Crystal	Symmetry	Method	Magnetization M [Bohr magnetons per atom]
TiRu$_2$	P6$_3$/mmc	r2SCAN	0.00
YAl(BO3)2	P63/m	r2SCAN	0.00
Cs$_2$TlInO$_4$	I$\bar{4}$	r2SCAN	0.00
ScHf(CN2)2N	Cc	r2SCAN+rVV10	0.00